- LiBeBN2 [Pmm2]: DFT-r2SCAN net magnetization 0.00 μB per atom
- Mg5SrP4 [#164]: r²SCAN+rVV10 net magnetization 0.00 μB per atom
- CrNi2LiO4 [#65]: r²SCAN+U net magnetization 0.00 μB per atom
- SrBa2F6 [#71]: DFT-HSE06 net magnetization 0.00 μB per atom